Simulation summary

additional C atom in a-W4N, in one cell, at the highest saddle of the easiest endless path, with nearby atoms W 1.94, W 1.96, W 2.22, W 2.28, W 2.30 Å away; r²SCAN (remark: a learned potential made the glass); imaginary wavenumber of C with the host held fixed, lowest of its three modes 115 cm-1; frequency of the second-lowest of the three carbon vibrational modes with the host held fixed 531 cm-1; highest of the three local vibrational mode (LVM) frequencies of C in the frozen host 990 cm-1